Calculated properties

TiC on 1.8 nm HfO2 and 0.7 nm SiO2, cap plane with 1 Si, oxygen plane with 2 N, contact plane with 2 Hf and 2 Sc by PBE => threshold voltage -0.167 V, Φ_m,eff 4.04 eV, work of separation W_sep 8.03 J/m²
TiN/2.6 nm HfO2/0.4 nm SiO2 gate stack (cap plane: 1 Y, O plane: 2 N) by PBE => threshold voltage 0.142 V, log₁₀ of the gate current density J_g -5.01 A/cm², Φ_m,eff 4.34 eV, work of separation W_sep 6.85 J/m²
WC/1.8 nm HfO2/0.7 nm SiO2 gate stack (cap plane: 1 Sc, O plane: 3 N) by drift-diffusion with the PBEsol/HSE06 barrier => threshold voltage 0.358 V
HfN on 2.2 nm HfO2 and 0.7 nm SiO2, oxygen plane with 1 C and 2 N by drift-diffusion with the PBEsol/HSE06 barrier => threshold voltage -0.0352 V